Simulation summary

HSE06 on r²SCAN geometries predicts that an O atom (bonded to 3 Ga; 3.11 Å from the defect) at an O vacancy (charge 0; the missing O was bonded to 2 Ga; nearest metals Ga at 1.4 Å, Ga at 1.6 Å, Ga at 2.7 Å, Ga at 3.6 Å and Ga at 3.6 Å) in amorphous-phase Ga₂O₃ (remark: such values missed their lab check; a learned potential made the glass) has a ¹⁷O quadrupolar coupling constant C_Q of 5.78 MHz.
DFT (r2SCAN) gives Pd at the Ge position (Pd_Ge) in rutile germanium oxide (global-minimum configuration found for each charge state) (remark: not checked against measurements) a trap level Et − Ev (−/0) of 2.23 eV, a dε(0/-1)/dP, referenced to the VBM of 35 meV/GPa and a pressure coefficient of the (0/-1) transition level relative to the conduction band, as depth below the CBM of 17 meV/GPa.
binary-encounter-Bethe (BEB) theory on G0W0 levels//ωB97X-D3(BJ) gives gaseous Mo(C2H4)(CO)4 (name: tetracarbonyl(ethylene)molybdenum) (remark: not checked against measurements) an electron collisional ionisation rate coefficient in a Maxwellian plasma with kT_e = 2 eV of 1.1e-15 m³/s, an electron collisional ionisation rate coefficient in a Maxwellian plasma with kT_e = 3 eV of 6.6e-15 m³/s, an electron collisional ionisation rate coefficient in a Maxwellian plasma with kT_e = 5 eV of 3.5e-14 m³/s and an electron collisional ionisation rate coefficient in a Maxwellian plasma with kT_e = 10 eV of 1.7e-13 m³/s.
harmonic transition-state theory on RPBE//rev-vdW-DF2 gives the reaction HCOOH* → HCO* + OH* on Rh(211) precovered with 1.7 (Cp) per nm² (1.78 nm² cell) (remark: the search may have missed a lower arrangement of the layer) a log10 of the forward rate coefficient in s⁻¹ at 200 °C of 4.7, a log10 of the forward rate coefficient in s⁻¹ at 300 °C of 6.0, a log10 of the forward rate coefficient in s⁻¹ at 400 °C of 6.9 and a log10(k_rev/s⁻¹) at 300 °C, per site at unit coverages of 0.6.
r²SCAN+rVV10 predicts that Y-substituted SrZrO₃ perovskite (2 Y replacing Sr, 1 Sr vacancy, 8-f.u. cell) (cell relaxed to zero stress, most favorable configuration found, in space group Pm) (remark: not checked against measurements) has a largest deviation of O from its ideal lattice site of 0.70 angstrom.
r²SCAN+rVV10 predicts that clean beta-phase Si₃N₄(0001) substrate after SF₆ adsorption (adsorbed without dissociation, 0.67/nm²) (remark: the surface is metastable, as it has a lower form; at best metastable, as a reacted form is lower in r2SCAN+rVV10) has a surface preparation energy (distortion to the adsorption geometry) of 0.09 eV, an adsorbate contribution to the deformation energy of 0.28 eV, an interaction term of the adsorption energy, with adsorbate and surface in their deformed geometries of -0.82 eV and a nonlocal vdW term of the adsorption energy of -0.26 eV.
hybrid DFT (HSE06) predicts that Ag at the La position (Ag_La) in cubic lanthanum(III) oxide (Wyckoff 24d, CN = 6 (O), d_avg = 2.45 Å) (remark: this charge state isn't settled) has a nearest-neighbor Ag-O distance (charge state +3) of 2.02 angstrom, an Ag dopant offset from the lattice site at q = +3 of 0.92 angstrom, a nearest-neighbor Ag-O distance (charge state 0) of 2.03 angstrom, an Ag dopant offset from the lattice site at q = 0 of 0.93 angstrom, a nearest-neighbor Ag-O distance (charge state -1) of 2.16 angstrom and an Ag dopant offset from the lattice site at q = -1 of 0.64 angstrom.
PBEsol ΔSCF on HSE06 geometries predicts that an O atom (bonded to 3 Zn at 1.84 to 2.28 Å and 1 In at 2.20 Å; 2.6 Å from the defect's centre; 2.8 Å into the amorphous InGaZn4O7 from the interface) at an O vacancy (charge +2; 2.2 Å into the amorphous InGaZn4O7 from the interface) in a stack of a-Al₂O₃/a-InGaZn₄O₇ stack (remark: atoms' shifts narrowly missed their lab check; one small model of the interface) has a ΔEB(O 1s) relative to the same atom in the defect-free system of 1.00 eV, an initial-state contribution to the O 1s core-level shift relative to the same atom without the defect of 1.04 eV and a final-state component of the O 1s CLS vs. the same atom in the defect-free cell of -0.04 eV.
PBEsol on r²SCAN geometries predicts that a Cd interstitial defect (Cdᵢ) in TiAlN₂ [No. 141] (alloy with ordered site occupancies) (remark: not checked against measurements; a lower, disordered structure isn't counted; it pushes an atom of Ti off its site) has a heat of solution of Cd from bulk cadmium of 12.12 eV.
HISS predicts that Se at the O position (Se_O) in bixbyite indium sesquioxide (total magnetic moment 1 μB for q = +5 and 0 μB for q = +4) (remark: it has rearranged away from the named sites; one charge is never the lowest (negative U); an unsure charge correction; such barriers missed their lab check, and real ones can be far lower) has a classical barrier for electron capture at charge state +5 (configuration-coordinate diagram) of 1.10 eV and an Eb (Marcus), electron capture, q = +5 of 0.83 eV.
harmonic transition-state theory on r²SCAN+rVV10//rev-vdW-DF2 gives Si₃H₈* → SiH₃SiH₂* + SiH₃* on HfSi(210) (Si-term., b < c < a) (remark: the same calculation in rev-vdW-DF2 missed its lab check on barriers) a log10 of the probability of reaction per surface impingement from the gas at 300 °C of 0.0.
r²SCAN+rVV10 predicts that EtSH adsorbed on GaN(0001), with three Cl for every four top Ga atoms (adsorbed without dissociation, 0.95/nm²) (remark: the slab has an unscreened polarization field) has a net Bader charge of the adsorbate of 0.02 e and an adsorbate-induced shift of the vacuum level of 0.03 eV.